First-principles data

## (100)-oriented tetragonal Fe$_{2}$CoPt surface (I$\bar{4}$m2, No. 119), 7.2 Å thick film
r²SCAN results
net magnetic moment: 2.1 μB/atom

## bcc elemental iron
r²SCAN results
net magnetic moment: 2.6 μB/atom
experimental value: saturation moment per atom = 2.21 μB (0 K)

## (111)-oriented cubic Tl$_{2}$ReCl$_{6}$ surface (Fm$\bar{3}$m, No. 225), 5.6 Å thick film
BLYP results
remark: not the ground state
net magnetic moment: 0.3 μB/atom

## Fe2Pd8Au, (001) film, about 12 Å thick (on the ordered crystal's own axes), with Ni for the outermost Pd
HSE12s results
net magnetic moment: 0.9 μB/atom

## (10$\bar{1}$0)-oriented hexagonal MnCu$_{4}$In surface (P6$_{3}$mc, No. 186), 12.7 Å thick film
HSE12 results
net magnetic moment: 0.7 μB/atom

## zircon-type gadolinium chromate(V), (110)-oriented surface, 10.1 Å thick film
r²SCAN results
net magnetic moment: 1.3 μB/atom

## Fe2Pd3Ni (C2/m), (100) surface, 15.8 Å film
BEEF-vdW results
net magnetic moment: 1.3 μB/atom

## (10$\bar{1}$0)-oriented trigonal TiMn$_{2}$O$_{6}$ surface (P$\bar{3}$1m, No. 162), 16.5 Å thick film
PBEsol+U results
remark: not the ground state
net magnetic moment: 0.7 μB/atom

## Ti4WMn5 (P4/mmm), (110) surface, 8.3 Å film
r²SCAN results
remark: doubtful
net magnetic moment: 0.6 μB/atom

## monoclinic CoPdMnNi (C2/m, No. 12)
HSE results
net magnetic moment: 1.8 μB/atom

## monoclinic Cs$_{2}$Ag$_{2}$CrTe$_{4}$ (C2/m, No. 12)
HSE results
net magnetic moment: 0.3 μB/atom

## triclinic Mg$_{3}$Mn$_{2}$SnBr$_{18}$ (P$\bar{1}$, No. 2)
r²SCAN results
net magnetic moment: 0.2 μB/atom

## Pt5Ni4, (001) film, about 8 Å thick ({210} on the underlying cubic axes), with Ir for the outermost Ni
GGA-PBEsol results
net magnetic moment: 0.4 μB/atom

## (11$\bar{2}$0)-oriented trigonal FeCo$_{4}$Ni surface (P3m1, No. 156), 4.9 Å thick film
HSE12 results
remark: doubtful: the cells may differ in a second way, such as a distortion that only some of them made, so their differences needn't come from the stated change
net magnetic moment: 2.0 μB/atom

## (010)-oriented orthorhombic LaYCo$_{2}$ surface (Amm2, No. 38), 4.0 Å thick film
HSE results
net magnetic moment: 0.5 μB/atom

## (001)-oriented monoclinic MnAu$_{6}$Ag$_{2}$ surface (C2/m, No. 12), 16.4 Å thick film
r2SCAN+rVV10 results
net magnetic moment: 0.5 μB/atom